A Hf atom (in C8H27HfN4; bonded to 4 N, and to O of the surface) of reacted Hf(NMe2)4 (turned into C8H27HfN4 (with H3 from the slab, on O)) on TiN(111) covered by 2/3 ML O + 1/3 ML OH, both on the N sites that continue the bulk lattice (coverage 0.62 per nm²) was studied in RPBE ΔSCF on r2SCAN+rVV10 geometries (remark: not checked against measurements; an idealized termination; other products may be lower; less sure for a transition metal in a compound), where its core-level Hf 4f7/2 binding-energy shift (relative to Hf bonded to 4 N in gaseous Hf(NMe2)4, after adding the adsorbate-free surface's work function) equals 0.20 eV.

A surface Hf atom (bonded to 5 O and N, and to O of the adsorbate; 1.2 Å below the adsorbate-free surface's top heavy atom) beside the adsorbed product of the step N-H* + MoO2Cl2 → N-MoO2Cl* + HCl on aminated m-HfO2(001) with 3.8 bridging NH2/nm² and 3.8 bridging OH/nm² (coverage 0.95 per nm²) was studied in HSE06 ΔSCF on r2SCAN+rVV10 geometries (remark: its lab check passed, but had no case like this; the surface is metastable, as it has a lower form; the product may have lower forms; less sure for a transition metal in a compound), where its core-level Hf 4f7/2 binding-energy shift (relative to the substrate's own line) equals -0.06 eV.

Within HSE06 ΔSCF on r2SCAN+rVV10 geometries, a Hf atom (in C8H25HfN4; bonded to 4 N, and to 2 O of the surface) of reacted Hf(NMe2)4 (split into C6H18HfN3 (on O) and C2H7N (with H from the slab, with no bond to the surface)) on GaN (10-10) face with all top gallium sites singly occupied by OH and all top nitrogen sites singly occupied by hydrogen (coverage 1.01 per nm²) (remark: not checked against measurements; other products may be lower; less sure for a transition metal in a compound) is found to have a core-level Hf 4f7/2 binding-energy shift (relative to Hf bonded to 4 N in gaseous Hf(NMe2)4) of -0.42 eV.

A Hf atom (bonded to 4 Cl, and to 3 O of the surface) of intact adsorbed HfCl4 on bare TiO2 anatase (101) surface (coverage 0.86 per nm²) was studied in r2SCAN ΔSCF on r2SCAN+rVV10 geometries (remark: not checked against measurements; less sure for a transition metal in a compound), where its core-level Hf 4f7/2 binding-energy shift (relative to Hf bonded to 4 Cl in gaseous HfCl4) equals -1.83 eV, its initial-state part of the Hf 4f7/2 shift (relative to Hf bonded to 4 Cl in gaseous HfCl4) equals -0.39 eV and its final-state (screening) part of the Hf 4f7/2 shift (relative to Hf bonded to 4 Cl in gaseous HfCl4) equals -1.44 eV.